* HfO2 (space group Pca21), vacancy of O next to a vacancy of O, charge -1, spin 1/2, on the O site with 4 Hf at a mean 2.18 Å and the O site with 4 Hf at a mean 2.18 Å, about C1 symmetry: PBEsol on HSE06 geometries (remark: this charge is never the stable one; the electron may be partly the host's own) total net spin on hafnium atoms 0.71 electrons, total net spin on oxygen atoms 0.29 electrons